First-principles data

1. (110) ordered Mg0.5Cd0.5S0.5Se0.5 surface (space group P4/mmm), 8.2 Å film: DFT-PBEsol density of states within about 0.2 eV of the Fermi level 0.057 states/eV per atom
2. Ti3Si2Ge4 (space group C2): vdW-DF-cx (remark: doubtful: it includes the strain energy of another functional's geometry) formation energy -0.5 eV/atom
3. CaYAgCu (space group F-43m), neutral antisite Ca on the Y sublattice (Ca_Y), 32-atom cell: mBEEF density of states within about 0.4 eV of the Fermi level 0.677 states/eV per atom
4. (001) MgRh4Ge6 surface (space group I-42m), 4.5 Å film: r2SCAN+SOC (remark: doubtful) density of states within about 0.2 eV of the Fermi level 0.643 states/eV per atom
5. BaAg2VSe4 (space group I222): AM05 (remark: doubtful: it includes the strain energy of another functional's geometry) formation energy -0.7 eV/atom
6. (100) BaLaS2F surface (space group P4/nmm), 8.3 Å film: DFT-r2SCAN computed smallest direct gap 1.869 eV
7. TaPd2 (space group Immm), Hf-on-Ta substitution (Hf_Ta), 1 in 9: DFT-r2SCAN lattice constant a 2.925 Å, lattice constant b 3.791 Å, lattice constant c 8.480 Å, mean distance from the doped site to its 12 nearest neighbours 2.832 Å, change in volume per atom 0.896 %
8. Cs2Lu2Bi2S (space group I4/mmm), neutral S vacancy, 35-atom cell, from the pure elements: PET-OMAD-S (machine-learned potential) formation energy 4.0 eV
9. Ba3In2O5Te (space group P4/mmm): DFT-PBEsol volume 19 Å³/atom
10. SrY2Ag2Al7 (space group R-3m), Ga-on-Al substitution (Ga_Al) (7-fold site), 1 in 28: SevenNet-0 (machine-learned potential) substitution energy -0.1 eV
11. ordered ZnSn0.5Si0.5As2 (space group I-4), In-on-Si substitution (In_Si), 1 in 4: BLYP+D3(BJ) computed widest gap near the Fermi level 0.291 eV, computed gap between filled and empty levels 0.000 eV
12. La2Rh4ZnGa3 (space group P-4m2): DFT-PBEsol density of states within about 0.4 eV of the Fermi level 0.498 states/eV per atom
13. Hf2TaS5Te (space group P3m1), Ti substituting for Hf (6-fold site), 1 in 8: DFT-r2SCAN (remark: doubtful) density of states within about 0.4 eV of the Fermi level 0.362 states/eV per atom
14. (110) ordered Hf0.8Ti0.2N surface (space group I4/m), 19.9 Å film: DFT-HSE06 computed band gap 0.0 eV
15. Y2TiMnGa2B (space group Cm): DFT-PBEsol density of states within about 0.4 eV of the Fermi level 0.850 states/eV per atom, spin polarisation near the Fermi level -15.90 %, shear modulus (Hill average) 41.30 GPa, Young's modulus (Hill average) 108.4 GPa, highest zone-centre vibration of the computed cell 618.0 cm⁻¹, largest spin moment on one atom 1.091 μB
16. Mg4IrRhSn2 (space group P-6m2), neutral antisite Rh on the Ir sublattice (Rh_Ir), 32-atom cell: r2SCAN+SOC density of states within about 0.4 eV of the Fermi level 0.380 states/eV per atom
17. Hf2TiSiC4 (space group P3m1), Nb substituting for Ti, 1 in 4: DFT-r2SCAN (remark: doubtful) net spin moment of the cell 0.249 μB, largest spin moment on one atom 0.009 μB
18. (10-10) Ti5Ta surface (space group P-62m), 8.7 Å film: DFT-r2SCAN (remark: doubtful: the cells may differ in a second way, such as a distortion that only some of them made, so their differences needn't come from the stated change) work function 3.2 eV
19. TiMoCo6 (space group Pmm2): EAM (force field) volume 12 Å³/atom
20. (010) TlHClBr surface (space group Cm), 12.5 Å film: DFT-PBEsol surface energy 0.1 J/m2
21. LiMgLa2Rh2Si4 (space group C222): MS-PBEl volume 18 Å³/atom
22. Hf3IrAu2Al3 (space group P31m), neutral Hf-on-Au antisite, 27-atom cell, from the pure elements: DFT (LDA) (remark: doubtful: it includes the strain energy of another functional's geometry) formation energy 3.2 eV
23. TiPt2S2Se4 (space group P-3m1), neutral antisite Pt on the Ti sublattice (Pt_Ti), 36-atom cell, from the pure elements: HSE06+D3(BJ) (remark: doubtful: it includes the strain energy of another functional's geometry) formation energy 3.7 eV
24. ordered GeS0.5Te0.5 (space group P21/m): SevenNet-l3i5 (machine-learned potential) formation energy -0.1 eV/atom